{"formula": "C2H4N4", "sg": "P21/c", "case": "at 1.5 GPa", "xc": "rVV10", "lowest optical phonon at the zone centre (negative if imaginary) [cm⁻¹]": 38.18}
{"formula": "AgCu2Al", "sg": "Pm", "xc": "PET-OMAD-S (machine-learned potential)", "lowest optical phonon at the zone centre (negative if imaginary) [cm⁻¹]": 48.81}
{"formula": "SnK2Cl4I2", "sg": "No. 139", "xc": "DFT-PBEsol", "lowest optical phonon at the zone centre (negative if imaginary) [cm⁻¹]": -51.37, "onset of strong absorption (10 per μm) [eV]": 4.909, "reflectance at 589 nm [%]": 13.37, "refractive index at 589 nm": 2.136, "extinction coefficient at 589 nm": 0.168, "refractive index at 193 nm": 1.958}
{"formula": "Ni7Pt2Pd2", "sg": "No. 12", "xc": "PET-OMat-S (machine-learned potential)", "lowest optical phonon at the zone centre (negative if imaginary) [cm⁻¹]": 70.30}
{"formula": "Ag2ClI", "sg": "No. 156", "case": "uniaxial [11-20] strain of +1%", "xc": "DFT-PBEsol", "lowest optical phonon at the zone centre (negative if imaginary) [cm⁻¹]": 16.21}
{"formula": "TaAlCo4Mo2", "sg": "P-4m2", "xc": "PET-OMat-S (machine-learned potential)", "lowest optical phonon at the zone centre (negative if imaginary) [cm⁻¹]": 18.21}
{"formula": "AlInO3", "sg": "No. 161", "xc": "MACE-MPA-0+D3(BJ) (machine-learned potential)", "lowest optical phonon at the zone centre (negative if imaginary) [cm⁻¹]": 140.2}
{"formula": "Ru2Si3Ge", "sg": "No. 224", "xc": "MACE-MPA-0 (machine-learned potential)", "lowest optical phonon at the zone centre (negative if imaginary) [cm⁻¹]": -46.29}
{"formula": "MnCaCl5", "sg": "No. 15", "xc": "MACE-MPA-0 (machine-learned potential)", "lowest optical phonon at the zone centre (negative if imaginary) [cm⁻¹]": -48.82}
{"formula": "Au3AsSeS2", "sg": "No. 8", "xc": "optB88-vdW", "lowest optical phonon at the zone centre (negative if imaginary) [cm⁻¹]": -63.48}
{"formula": "Bi2Sc2Cs2S", "sg": "No. 139", "xc": "rVV10", "lowest optical phonon at the zone centre (negative if imaginary) [cm⁻¹]": 42.27}
{"formula": "Ni9Fe2Cr", "sg": "No. 123", "xc": "MACE-MPA-0 (machine-learned potential)", "lowest optical phonon at the zone centre (negative if imaginary) [cm⁻¹]": 110.3}
{"formula": "Ta6C", "sg": "No. 162", "xc": "MACE-MPA-0 (machine-learned potential)", "lowest optical phonon at the zone centre (negative if imaginary) [cm⁻¹]": -27.22}
{"formula": "IrCa2O4", "sg": "No. 139", "xc": "DFT (LDA)", "lowest optical phonon at the zone centre (negative if imaginary) [cm⁻¹]": -101.8}
{"formula": "SnMg2SiN4", "sg": "No. 82", "case": "uniaxial [001] strain of -2%", "xc": "DFT-PBEsol", "lowest optical phonon at the zone centre (negative if imaginary) [cm⁻¹]": 226.2, "mean electronic relative permittivity": 5.214, "long-wavelength refractive index (mean over directions)": 2.283, "birefringence (extraordinary less ordinary index)": 0.093}
{"formula": "TiCdCu2Se2Te2", "sg": "No. 42", "xc": "PET-MAD-S 1.6 (machine-learned potential)", "lowest optical phonon at the zone centre (negative if imaginary) [cm⁻¹]": 48.24}
{"formula": "AlGaNi2CoFeNb2", "sg": "No. 25", "xc": "SevenNet-0 (machine-learned potential)", "lowest optical phonon at the zone centre (negative if imaginary) [cm⁻¹]": -64.92}
{"formula": "In3Zn5La2", "sg": "No. 115", "xc": "PET-OMat-S (machine-learned potential)", "lowest optical phonon at the zone centre (negative if imaginary) [cm⁻¹]": 25.49}
{"formula": "MnCo2Pt8", "sg": "C2/m", "xc": "MACE-MPA-0 (machine-learned potential)", "lowest optical phonon at the zone centre (negative if imaginary) [cm⁻¹]": 75.43}
{"formula": "SnPd6Hf", "sg": "No. 123", "xc": "PET-OMat-S (machine-learned potential)", "lowest optical phonon at the zone centre (negative if imaginary) [cm⁻¹]": 89.15}
{"formula": "AlNi4W", "sg": "No. 216", "xc": "DFT-HSE06", "remark": "doubtful", "lowest optical phonon at the zone centre (negative if imaginary) [cm⁻¹]": -41.64}
{"formula": "TiMn2NiO6", "sg": "No. 146", "xc": "PET-OMat-S (machine-learned potential)", "lowest optical phonon at the zone centre (negative if imaginary) [cm⁻¹]": 158.5}
{"formula": "AsCl3", "sg": "No. 148", "case": "P = 4 GPa", "xc": "DFT (LDA)", "remark": "doubtful: it relaxed to a cell whose proportions differ from the given one's by over 8%", "lowest optical phonon at the zone centre (negative if imaginary) [cm⁻¹]": 72.40}
{"formula": "Ca2LuWO6", "sg": "C2/m", "xc": "PET-OMAD-S (machine-learned potential)", "lowest optical phonon at the zone centre (negative if imaginary) [cm⁻¹]": 88.87}